First-principles data

| Crystal | Symmetry | System | Functional | Remark | Result |
|---|---|---|---|---|---|
| tetragonal lithium zinc phosphate | I4̄ | -0.5% uniaxial strain parallel to [100] | MGGAC | - | computed bandgap 5.29 eV |
| HgCd4SSe4 | Imm2 | - | GGA-PBEsol | doubtful: the gap is so narrow that the bands may be inverted | directionally averaged hole effective mass (harmonic mean) 0.091 m₀ |
| orthorhombic EuGe₆Pt₂Sr | Amm2 | - | GGA-PBEsol | - | density ρ 8.873 g/cm^3; mean nearest-neighbor separation 2.626 Å; lattice parameter a 6.301 Å; lattice parameter b 6.333 Å; lattice parameter c 9.994 Å; Eu-site bond length averaged over the 17 nearest neighbours 3.378 Å |
| cubic Laves phase Co₂Ta | - | - | r²SCAN+rVV10 | - | net magnetization 1.03 Bohr magnetons per atom |